Relaxed structures from a DFT study of these cases:
- (cyclopentadienyl)tris(dimethylamido)hafnium adsorbed on a full inhibitor layer of 1-hexyne (bound by BuCCH + OH* → C6H9* + H2O; 5.0 per nm²) on amorphous HfO2 with 6.7 OH per nm²
- the reaction O-H* + HfCp(NMe2)3 → O-Hf(C5H5)(NMe2)2* + HNMe2 (HfCp(NMe2)3 = (cyclopentadienyl)tris(dimethylamido)hafnium) at a full inhibitor layer of 1-hexyne (bound by BuCCH + OH* → C6H9* + H2O; 5.0 per nm²) on amorphous HfO2 with 6.7 OH per nm²
- (cyclopentadienyl)tris(dimethylamido)hafnium adsorbed on a full inhibitor layer of 1-hexyne (bound by BuCCH + OH* → C6H9* + H2O; 5.0 per nm²), less one molecule per cell, on amorphous HfO2 with 6.7 OH per nm²
- the reaction O-H* + HfCp(NMe2)3 → O-Hf(C5H5)(NMe2)2* + HNMe2 (HfCp(NMe2)3 = (cyclopentadienyl)tris(dimethylamido)hafnium) at a full inhibitor layer of 1-hexyne (bound by BuCCH + OH* → C6H9* + H2O; 5.0 per nm²), less one molecule per cell, on amorphous HfO2 with 6.7 OH per nm²

They can include metastable forms and reference structures, such as a clean host or a free molecule. Learned potentials proposed many of the starting structures, and made any amorphous part.

A slab (C41H77Hf29N3O58), relaxed in r2SCAN+rVV10 with the first 49 atoms held:
208
Lattice="11.0452 0 0 -0.3012 10.8186 0 0 0 35" pbc="T T F"
H 3.936 6.808 6
O 4.147 7.473 6.655
H 0.503 1.544 7.021
H 2.618 3.776 7.005
O 1.034 0.885 7.479
O 1.971 3.436 7.627
H 6.892 8.544 7.691
O 1.544 9.102 7.87
O 9.528 8.735 8.066
Hf 3.057 7.979 8.209
H 4.377 10.627 8.22
O 2.018 6.307 8.3
O 4.565 9.685 8.312
O 6.901 8.257 8.61
Hf -0.088 9.996 8.559
O 10.165 4.413 8.75
Hf 2.333 1.742 8.914
O 4.261 1.958 8.916
Hf 1.026 4.792 8.981
H 6.879 6.044 8.958
O 9.872 0.572 9.287
O 6.962 5.309 9.578
O 7.571 2.533 9.751
Hf 8.725 8.243 9.782
O 1.72 0.124 9.932
Hf 5.617 9.168 10.042
O 1.548 3.061 10.13
Hf 8.717 4.309 10.109
O 3.958 7.954 10.117
Hf 5.618 2.347 10.356
O 9.403 6.454 10.389
O 10.53 9.066 10.431
O 5.564 0.263 10.567
Hf 8.797 1.012 10.78
O 7.66 9.826 10.836
O 0.983 5.385 10.872
O 5.046 4.194 10.951
O 6.887 7.56 10.973
O 9.74 2.813 11.216
Hf 6.206 5.764 11.69
O 1.466 8.172 11.661
Hf 0.733 10.249 11.7
Hf -0.152 6.857 11.828
Hf 0.517 3.438 11.92
O 7.726 4.499 11.956
O 4.279 2.079 12.061
O 6.846 1.814 12.203
Hf 3.387 7.977 12.179
O 5.192 9.052 12.168
O 9.954 0.184 12.272
O 0.993 1.491 12.348
O 4.181 6.122 12.36
O 2.793 10.187 12.545
Hf 5.149 0.295 12.642
O 10.284 5.033 12.59
Hf 7.385 8.706 12.736
Hf 4.049 3.948 12.819
O 9.404 8.103 12.779
O 2.081 4.017 13.163
O 6.759 6.896 13.461
O 6.69 10.467 13.484
Hf 7.473 3.156 13.591
O 5.8 4.327 13.635
O 0.435 9.913 13.723
O 0.382 6.87 13.902
Hf 10.786 1.073 13.997
O -0.039 3.156 14.215
O 2.984 8.104 14.237
O 8.858 1.762 14.3
O 4.441 0.069 14.561
Hf 10.242 5.15 14.573
Hf 10.147 8.613 14.743
O 8.286 4.715 14.824
O 7.938 8.771 14.828
Hf 2.231 10.078 14.762
O 3.869 2.78 14.857
O 6.505 1.887 14.988
H 5.732 4.995 14.996
Hf 7.9 0.151 15.139
O 1.574 1.222 15.07
Hf 1.895 3.349 15.124
O 3.21 5.209 15.236
Hf 7.475 6.695 15.347
Hf 1.893 6.827 15.38
O 9.618 10.536 15.403
O 9.491 6.84 15.599
O 0.766 5.044 15.801
O 5.838 5.496 15.885
O 0.933 8.613 15.851
Hf 4.872 1.456 15.964
O 6.546 0.05 16.701
C 3.008 10.552 16.941
Hf 4.201 4.999 17.014
H 6.136 9.993 17.113
O 2.96 6.749 17.178
C 6.982 7.718 17.278
C 2.547 3.438 17.47
H 0.761 0.792 17.569
C 5.432 3.038 17.577
H 8.792 4.086 17.652
C 1.666 2.639 17.782
H 10.69 2.108 17.938
H 0.068 5.403 18.006
H 2.988 7.253 17.996
C 3.347 10.432 18.116
C 0.637 1.696 18.175
H 8.01 5.518 18.314
H 10.35 9.843 18.288
C 6.313 3.34 18.378
C 7.014 8.214 18.397
C 8.47 4.562 18.587
H 10.152 6.737 18.641
C 10.651 5.801 18.911
C 4.515 5.751 19.105
C 7.402 3.687 19.259
C 10.61 9.775 19.346
H 5.923 0.458 19.421
H 0.604 9.437 19.397
C 9.659 4.809 19.503
C 3.731 10.244 19.503
H 7.854 2.751 19.618
H 0.409 6.032 19.614
H 4.18 9.246 19.609
C 0.706 1.347 19.67
H 10.163 3.856 19.711
H 4.57 1.487 19.825
C 7.074 8.662 19.775
H 9.988 8.994 19.787
H 9.717 0.672 19.895
H 1.716 0.989 19.888
H 7.701 9.56 19.865
C 5.002 0.499 20.013
C 10.731 0.287 20.074
H 7.004 4.2 20.144
H 6.075 8.956 20.109
H 2.834 10.239 20.136
C 4.318 6.197 20.23
H 0.565 2.255 20.265
H 8.569 7.23 20.381
H 9.291 5.167 20.471
H 6.911 6.713 20.646
C 7.587 7.572 20.72
H 2.226 7.775 20.721
H 10.81 0.134 21.157
H 1.884 6.172 21.326
C 5.306 0.344 21.494
H 7.318 1.145 21.466
C 3.942 6.747 21.522
C 2.445 7.086 21.545
H 4.527 7.651 21.739
H 5.332 10.138 21.704
H 6.068 2.356 21.77
H 2.707 2.57 21.789
C 6.365 1.323 21.975
H 9.289 2.701 22.032
H 4.385 0.489 22.062
H 0.348 4.348 22.091
H 0.309 8.848 22.056
C 7.682 8.056 22.159
H 8.492 8.791 22.233
H 2.117 0.193 22.295
H 4.172 6.039 22.328
H 6.764 8.591 22.431
H -0.119 7.185 22.456
C 0.475 8.044 22.778
C 2.671 2.733 22.879
C 9.562 3.343 22.857
C 10.678 4.214 22.889
H 8.79 6.326 22.86
C 1.954 7.685 22.854
H 6.541 1.228 23.049
H 2.437 3.786 23.052
H 7.058 6.234 23.146
C 7.914 6.915 23.137
H 2.545 8.575 23.098
H 9.059 0.596 23.321
H 3.689 2.558 23.262
C 2.068 0.474 23.361
N 1.711 1.867 23.532
H 2.131 6.971 23.668
H 0.083 8.374 23.743
H 3.057 0.256 23.797
H 1.034 10.647 23.844
H 9.209 9.849 24.002
C 8.88 3.461 24.089
C 10.685 4.871 24.141
H 8.067 7.274 24.157
C 9.206 0.055 24.258
H 7.993 2.917 24.377
H 0.364 5.597 24.48
Hf 0.118 2.446 24.663
H 7.927 10.799 24.762
C 9.573 4.403 24.884
N 10.201 0.695 25.091
H 3.046 2.585 25.803
H 9.297 4.725 25.877
H 10.478 9.712 26.034
C 10.126 10.725 26.288
N 1.062 2.835 26.425
C 2.484 2.891 26.686
H 0.131 0.375 26.925
H 9.2 10.602 26.871
H 2.808 3.905 26.968
H 10.272 3.112 27.42
H 2.763 2.225 27.516
C 0.301 3.216 27.597
H 0.496 4.256 27.902
H 0.548 2.574 28.456

A slab (C41H77Hf29N3O58), relaxed in r2SCAN+rVV10 with the first 49 atoms held:
208
Lattice="11.0452 0 0 -0.3012 10.8186 0 0 0 35" pbc="T T F"
H 3.936 6.808 6
O 4.147 7.473 6.655
H 0.503 1.544 7.021
H 2.618 3.776 7.005
O 1.034 0.885 7.479
O 1.971 3.436 7.627
H 6.892 8.544 7.691
O 1.544 9.102 7.869
O 9.528 8.735 8.066
Hf 3.057 7.979 8.209
H 4.377 10.627 8.22
O 2.018 6.307 8.3
O 4.565 9.685 8.311
O 6.901 8.257 8.61
Hf -0.088 9.996 8.559
O 10.165 4.413 8.75
Hf 2.333 1.742 8.914
O 4.261 1.958 8.916
Hf 1.026 4.792 8.981
H 6.879 6.044 8.958
O 9.872 0.572 9.287
O 6.962 5.309 9.578
O 7.571 2.533 9.751
Hf 8.725 8.243 9.782
O 1.72 0.124 9.932
Hf 5.617 9.168 10.042
O 1.548 3.061 10.13
Hf 8.717 4.309 10.109
O 3.958 7.954 10.117
Hf 5.618 2.347 10.356
O 9.403 6.454 10.389
O 10.53 9.066 10.431
O 5.564 0.263 10.567
Hf 8.797 1.012 10.78
O 7.66 9.826 10.836
O 0.983 5.385 10.872
O 5.046 4.194 10.951
O 6.887 7.56 10.973
O 9.74 2.813 11.216
Hf 6.206 5.764 11.69
O 1.466 8.172 11.661
Hf 0.733 10.249 11.7
Hf -0.152 6.857 11.828
Hf 0.517 3.438 11.92
O 7.726 4.499 11.956
O 4.279 2.079 12.061
O 6.846 1.814 12.203
Hf 3.387 7.977 12.179
O 5.192 9.052 12.168
O 9.959 0.184 12.268
O 0.996 1.494 12.344
O 4.182 6.122 12.36
O 2.795 10.187 12.546
Hf 5.145 0.293 12.641
O 10.283 5.034 12.59
Hf 7.381 8.706 12.737
Hf 4.05 3.946 12.817
O 9.4 8.104 12.779
O 2.083 4.03 13.165
O 6.754 6.895 13.464
O 6.689 10.468 13.484
Hf 7.472 3.157 13.59
O 5.798 4.326 13.636
O 0.436 9.912 13.722
O 0.378 6.876 13.904
Hf 10.788 1.075 13.991
O -0.036 3.158 14.215
O 2.984 8.101 14.239
O 8.86 1.765 14.292
O 4.444 0.066 14.563
Hf 10.238 5.153 14.573
Hf 10.142 8.613 14.739
O 8.283 4.716 14.826
O 7.934 8.77 14.832
Hf 2.231 10.082 14.767
O 3.866 2.778 14.853
O 6.513 1.893 14.998
H 5.715 4.98 15.029
Hf 7.903 0.155 15.137
O 1.581 1.221 15.056
Hf 1.897 3.357 15.123
O 3.207 5.212 15.271
Hf 7.466 6.687 15.348
Hf 1.889 6.832 15.386
O 9.619 10.539 15.393
O 9.482 6.842 15.598
O 0.761 5.052 15.798
O 5.829 5.482 15.91
O 0.935 8.618 15.851
Hf 4.873 1.459 15.961
O 6.556 0.046 16.701
C 3.015 10.574 16.952
Hf 4.184 5.017 17.057
H 6.134 9.988 17.105
H 0.491 1.023 17.231
O 2.941 6.764 17.204
C 6.953 7.686 17.284
C 2.515 3.46 17.489
C 5.377 3.026 17.598
C 1.589 2.691 17.745
H 8.689 4.097 17.662
H 10.572 2.393 17.777
H -0.243 9.825 17.794
C 0.447 1.824 17.978
H 0.036 5.358 18.028
H 2.946 7.294 18.004
C 3.412 10.49 18.113
H 7.88 5.504 18.341
C 6.249 3.312 18.415
C 6.946 8.107 18.433
H 10.022 6.691 18.476
C 8.371 4.562 18.604
H 9.464 9.034 18.613
C 10.334 9.676 18.769
H 9.375 0.609 18.927
C 10.549 5.815 18.864
C 4.535 5.741 19.163
C 7.341 3.655 19.29
C 10.257 0.181 19.425
H 6.114 0.303 19.376
C 0.354 1.197 19.375
H 0.008 9.13 19.387
C 9.569 4.836 19.498
C 3.822 10.285 19.494
H 1.299 0.692 19.591
H 7.818 2.723 19.624
H 0.253 6.161 19.582
H 4.152 9.243 19.597
H 10.071 3.89 19.73
H 4.888 1.446 19.847
C 6.959 8.514 19.823
H 7.307 9.551 19.911
C 5.219 0.417 19.997
H 0.229 1.974 20.135
H 2.942 10.385 20.141
H 1.155 4.025 20.218
H 6.946 4.147 20.188
H 5.933 8.486 20.204
H 8.834 7.567 20.32
H 2.875 2.286 20.355
C 4.513 5.989 20.364
H 9.966 0.015 20.469
H 9.213 5.225 20.458
H 7.409 6.609 20.701
C 7.819 7.624 20.723
H 3.88 3.56 21.026
H 2.022 5.231 21.142
C 1.374 4.349 21.243
C 3.163 2.773 21.299
C 5.556 0.19 21.465
H 7.507 1.136 21.466
H 2.805 7.634 21.581
H 5.659 10.005 21.606
H 2.02 0.282 21.746
H 0.441 4.665 21.714
C 4.426 6.222 21.798
H 0.346 9.988 21.778
H 3.686 2.035 21.911
H 6.186 2.225 21.898
H 4.361 8.369 21.907
C 6.557 1.202 22.006
N 2.004 3.288 22
H 4.631 0.219 22.053
H 8.256 9.174 22.141
H 5.429 6.221 22.246
C 3.716 7.531 22.181
C 7.868 8.148 22.152
H 3.893 5.379 22.259
C 1.05 10.551 22.413
H 9.982 2.567 22.59
H 6.851 8.214 22.558
H 9.738 7.179 22.664
H 9.402 4.224 22.828
H 1.655 9.804 22.956
H 6.77 1.029 23.064
H 8.302 6.272 23.142
C 8.723 7.278 23.06
N 0.672 0.641 23.302
C 9.697 3.303 23.351
H 1.227 7.326 23.466
H 9.706 10.256 23.594
H 2.103 5.812 23.679
C 3.365 7.592 23.667
Hf 1.418 2.497 23.786
H 8.808 2.915 23.871
C 2.067 6.86 23.99
H 3.274 8.638 23.979
H 4.336 3.691 24.122
H 8.797 7.69 24.069
H 4.182 1.011 24.18
C 10.498 10.76 24.17
N 10.794 3.541 24.282
H 4.192 7.173 24.253
C 3.676 3.107 24.747
C 3.591 1.695 24.772
H -0.047 9.98 24.772
H 10.313 0.636 24.862
H 10.151 5.461 24.874
H 1.843 6.885 25.058
C 10.406 4.482 25.305
C 2.599 1.328 25.716
C 2.725 3.613 25.661
H 9.521 4.133 25.859
H 2.54 4.657 25.864
H 2.292 0.321 25.952
H 0.168 4.635 26.02
C 2.064 2.512 26.263
H 1.27 2.57 26.993

A slab (C41H77Hf29N3O58), relaxed in r2SCAN+rVV10 with the first 49 atoms held:
208
Lattice="11.0452 0 0 -0.3012 10.8186 0 0 0 35" pbc="T T F"
H 3.936 6.808 6
O 4.147 7.473 6.655
H 0.503 1.544 7.021
H 2.618 3.776 7.005
O 1.034 0.885 7.479
O 1.971 3.436 7.627
H 6.892 8.544 7.691
O 1.544 9.102 7.87
O 9.528 8.735 8.066
Hf 3.057 7.979 8.209
H 4.377 10.627 8.22
O 2.018 6.307 8.3
O 4.565 9.685 8.311
O 6.901 8.257 8.61
Hf -0.088 9.996 8.559
O 10.165 4.413 8.75
Hf 2.333 1.742 8.914
O 4.261 1.958 8.916
Hf 1.026 4.792 8.981
H 6.879 6.044 8.958
O 9.872 0.572 9.287
O 6.962 5.309 9.578
O 7.571 2.533 9.751
Hf 8.725 8.243 9.782
O 1.72 0.124 9.932
Hf 5.617 9.168 10.042
O 1.548 3.061 10.13
Hf 8.717 4.309 10.109
O 3.958 7.954 10.117
Hf 5.618 2.347 10.356
O 9.403 6.454 10.389
O 10.53 9.066 10.431
O 5.564 0.263 10.567
Hf 8.797 1.012 10.78
O 7.66 9.826 10.836
O 0.983 5.385 10.872
O 5.046 4.194 10.951
O 6.887 7.56 10.973
O 9.74 2.813 11.216
Hf 6.206 5.764 11.69
O 1.466 8.172 11.661
Hf 0.733 10.249 11.7
Hf -0.152 6.857 11.828
Hf 0.517 3.438 11.92
O 7.726 4.499 11.956
O 4.279 2.079 12.061
O 6.846 1.814 12.203
Hf 3.387 7.977 12.179
O 5.192 9.052 12.168
O 9.96 0.182 12.267
O 0.996 1.493 12.342
O 4.183 6.123 12.359
O 2.8 10.188 12.545
Hf 5.137 0.291 12.644
O 10.284 5.034 12.593
Hf 7.38 8.706 12.737
Hf 4.051 3.946 12.816
O 9.399 8.103 12.78
O 2.083 4.03 13.158
O 6.757 6.897 13.466
O 6.685 10.467 13.484
Hf 7.478 3.16 13.585
O 5.802 4.329 13.628
O 0.437 9.91 13.723
O 0.375 6.875 13.907
Hf 10.791 1.075 13.989
O -0.033 3.16 14.215
O 2.979 8.099 14.237
O 8.866 1.766 14.287
O 4.441 0.07 14.579
Hf 10.236 5.155 14.577
Hf 10.142 8.611 14.739
O 3.874 2.787 14.839
O 8.281 4.721 14.825
O 7.934 8.773 14.837
Hf 2.226 10.079 14.777
O 1.587 1.221 15.045
O 6.519 1.893 14.985
H 5.723 4.983 15.006
Hf 7.904 0.159 15.132
Hf 1.897 3.36 15.117
O 3.197 5.2 15.262
Hf 7.463 6.698 15.354
Hf 1.89 6.832 15.388
O 9.622 10.539 15.392
O 9.48 6.845 15.609
O 0.759 5.05 15.806
O 5.826 5.488 15.889
O 0.93 8.613 15.856
Hf 4.882 1.479 15.954
O 6.562 0.048 16.695
Hf 4.193 5.005 17.037
C 2.986 10.584 16.955
H 6.138 9.985 17.09
H 0.528 0.959 17.21
O 3.001 6.791 17.167
C 6.877 7.679 17.288
C 2.556 3.414 17.461
C 5.483 3.058 17.569
C 1.634 2.636 17.708
H 8.889 4.053 17.687
H 10.622 2.318 17.811
H 10.518 9.786 17.802
C 0.509 1.753 17.963
H 3.001 7.297 17.983
H 0.139 5.297 18.063
C 3.511 10.766 18.053
C 6.385 3.293 18.369
H 8.086 5.458 18.372
C 6.738 8.063 18.444
C 8.549 4.499 18.63
H 10.282 6.654 18.733
H 9.368 9.037 18.905
C 10.264 9.661 18.856
C 10.749 5.697 18.981
H 5.555 0.025 19.169
H 9.446 0.665 19.182
C 4.337 5.604 19.195
C 4.473 0.038 19.35
C 7.483 3.589 19.259
H 0.043 9.109 19.318
C 0.501 1.128 19.362
H 1.432 0.571 19.484
C 10.361 0.182 19.553
H 4.177 2.163 19.607
H 7.94 2.639 19.569
C 9.727 4.731 19.566
H 0.525 5.882 19.678
H 10.208 3.771 19.793
C 6.659 8.372 19.861
H 3.949 9.936 19.906
H 0.5 1.925 20.112
H 7.04 9.383 20.061
C 4.147 1.26 20.219
H 7.088 4.052 20.174
H 5.611 8.354 20.182
H 8.479 7.318 20.338
C 4.166 5.896 20.374
H 9.349 5.109 20.523
H 7.011 6.363 20.507
H 10.2 0.018 20.625
H 3.132 1.18 20.615
C 7.444 7.351 20.693
H 6.158 1.402 20.946
C 5.143 1.388 21.364
H 4.945 3.528 21.534
H 1.168 10.631 21.55
H 1.766 6.226 21.719
C 3.922 6.171 21.78
H 5.093 0.499 22.007
H 10.458 1.888 21.999
H 2.43 4.622 21.969
H 3.996 7.248 21.978
H 10.524 8.918 22.046
H 8.813 2.531 22.144
C 4.921 2.65 22.185
C 7.42 7.659 22.182
C 2.547 5.674 22.253
H 10.198 3.602 22.39
H 4.701 5.699 22.394
H 7.891 8.632 22.359
H 6.382 7.753 22.521
C 9.832 2.578 22.567
C 1.36 10.734 22.627
H 3.944 2.635 22.678
H 9.168 6.473 22.665
H 1.966 0.951 22.806
H 7.644 5.61 22.857
H 2.22 10.083 22.865
H 5.685 2.769 22.957
C 8.13 6.582 22.991
C -0.238 9.034 23.104
H 0.568 8.307 23.3
N 0.187 10.386 23.399
H 0.197 5.948 23.731
H 9.951 8.756 23.72
C 2.362 5.835 23.756
H 8.235 0.08 24.012
N 9.842 2.231 23.968
H 0.818 4.322 24.005
H 2.516 6.886 24.029
H 8.138 6.806 24.06
C 0.988 5.38 24.228
H 3.143 5.269 24.278
H 7.972 3.127 24.37
C 9.011 3.135 24.736
H 9.365 4.177 24.679
H 7.601 9.306 24.714
Hf 10.861 0.74 24.93
H 2.344 2.626 24.869
C 7.835 10.354 24.954
H 2.916 0.043 25.338
H 0.867 5.518 25.304
H 6.969 10.765 25.494
C 1.881 1.995 25.614
N 9.053 10.45 25.748
H 8.985 2.846 25.791
C 2.186 0.638 25.867
C 0.863 2.392 26.518
H 0.409 3.37 26.567
H 8.701 8.634 26.762
C 1.348 0.19 26.912
C 8.894 9.697 26.971
C 0.533 1.277 27.317
H 1.034 10.011 27.324
H 9.785 9.757 27.593
H 8.04 10.064 27.562
H 10.825 1.252 28.09

A slab (C30H54Hf28O58), relaxed in r2SCAN+rVV10 with the first 49 atoms held:
170
Lattice="11.0452 0 0 -0.3012 10.8186 0 0 0 32.5" pbc="T T F"
H 3.936 6.808 6
O 4.147 7.473 6.655
H 0.503 1.544 7.021
H 2.618 3.776 7.005
O 1.034 0.885 7.479
O 1.971 3.436 7.627
H 6.892 8.544 7.691
O 1.544 9.102 7.869
O 9.528 8.735 8.066
Hf 3.057 7.979 8.209
H 4.377 10.627 8.22
O 2.018 6.307 8.3
O 4.565 9.685 8.312
O 6.901 8.257 8.61
Hf -0.088 9.996 8.559
O 10.165 4.413 8.75
Hf 2.333 1.742 8.914
O 4.261 1.958 8.916
Hf 1.026 4.792 8.981
H 6.879 6.044 8.958
O 9.872 0.572 9.287
O 6.962 5.309 9.578
O 7.571 2.533 9.751
Hf 8.725 8.243 9.782
O 1.72 0.124 9.932
Hf 5.617 9.168 10.042
O 1.548 3.061 10.13
Hf 8.717 4.309 10.109
O 3.958 7.954 10.117
Hf 5.618 2.347 10.356
O 9.403 6.454 10.389
O 10.53 9.066 10.431
O 5.564 0.263 10.567
Hf 8.797 1.012 10.78
O 7.66 9.826 10.836
O 0.983 5.385 10.872
O 5.046 4.194 10.951
O 6.887 7.56 10.973
O 9.74 2.813 11.216
Hf 6.206 5.764 11.69
O 1.466 8.172 11.661
Hf 0.733 10.249 11.7
Hf -0.152 6.857 11.828
Hf 0.517 3.438 11.92
O 7.726 4.499 11.956
O 4.279 2.079 12.061
O 6.846 1.814 12.203
Hf 3.387 7.977 12.179
O 5.192 9.052 12.168
O 9.955 0.185 12.271
O 0.993 1.493 12.345
O 4.182 6.123 12.36
O 2.793 10.186 12.545
Hf 5.153 0.297 12.643
O 10.284 5.035 12.593
Hf 7.384 8.704 12.737
Hf 4.049 3.945 12.818
O 9.402 8.103 12.784
O 2.081 4.028 13.162
O 6.761 6.895 13.464
O 6.695 10.466 13.483
Hf 7.472 3.159 13.591
O 5.799 4.33 13.632
O 0.434 9.912 13.723
O 0.381 6.871 13.907
Hf 10.785 1.075 13.994
O -0.038 3.159 14.216
O 2.982 8.1 14.239
O 8.857 1.767 14.303
O 4.446 0.068 14.558
Hf 10.239 5.154 14.578
Hf 10.145 8.614 14.744
O 3.868 2.781 14.839
O 8.283 4.722 14.827
O 7.931 8.77 14.839
Hf 2.235 10.08 14.755
O 6.501 1.884 14.98
H 5.72 5.004 14.999
Hf 7.896 0.155 15.14
O 1.578 1.224 15.053
Hf 1.895 3.357 15.121
O 3.2 5.204 15.259
Hf 7.472 6.7 15.354
Hf 1.89 6.83 15.388
O 9.616 10.538 15.398
O 9.489 6.845 15.608
O 0.759 5.046 15.812
O 5.826 5.507 15.883
O 0.933 8.616 15.853
Hf 4.864 1.465 15.959
O 6.541 0.051 16.702
C 2.992 10.578 16.929
Hf 4.201 5.006 17.033
H 6.12 9.997 17.116
O 2.978 6.77 17.183
H 0.663 0.886 17.31
C 6.942 7.688 17.304
C 2.569 3.418 17.47
C 5.473 3.054 17.553
H 10.655 2.246 17.687
C 1.656 2.638 17.74
H 8.872 4.084 17.733
H -0.262 9.77 17.901
C 0.543 1.741 17.984
H 2.982 7.283 17.995
H 0.144 5.276 18.15
C 3.291 10.522 18.118
C 6.348 3.349 18.363
H 8.073 5.522 18.359
C 6.857 8.136 18.441
C 8.511 4.562 18.653
H 10.307 6.676 18.753
H 9.55 8.995 18.882
C 10.406 9.673 18.92
H 9.43 0.593 19.023
C 10.735 5.713 19.042
C 4.442 5.649 19.168
C 7.412 3.689 19.277
C 0.396 1.242 19.426
C 10.325 0.201 19.525
H 5.781 0.619 19.52
H 0.148 9.192 19.509
C 3.606 10.376 19.528
H 7.847 2.751 19.65
C 9.665 4.795 19.618
H 1.345 0.804 19.748
H 4.056 9.388 19.68
H 0.491 5.893 19.763
C 6.804 8.539 19.834
H 4.398 1.628 19.873
H 10.11 3.829 19.885
H 7.211 9.552 19.96
C 4.837 0.646 20.075
H 0.199 2.089 20.088
H 6.979 4.198 20.148
H 2.673 10.371 20.106
H 5.76 8.576 20.162
C 4.264 5.872 20.36
H 8.594 7.492 20.436
H 10.05 0.067 20.577
H 9.268 5.212 20.551
H 7.106 6.571 20.617
C 7.549 7.563 20.752
H 2.413 7.533 21.344
C 5.097 0.487 21.566
H 7.025 1.475 21.613
H 3.962 8.269 21.711
C 3.986 6.123 21.764
H 5.212 10.311 21.765
H 5.66 2.554 21.897
C 3.282 7.465 22.009
H 4.144 0.535 22.106
C 6.047 1.552 22.097
H 3.363 5.306 22.144
C 7.475 7.973 22.215
H 7.932 8.962 22.341
H 4.914 6.091 22.351
H 6.423 8.085 22.506
H 9.212 6.854 22.868
H 7.692 5.981 23.04
C 8.157 6.966 23.131
H 6.202 1.456 23.173
H 0.835 6.895 23.223
C 2.843 7.673 23.455
H 2.533 8.715 23.579
H 1.978 5.707 23.845
C 1.697 6.761 23.881
H 3.702 7.529 24.12
H 8.104 7.267 24.178
H 1.375 6.978 24.901
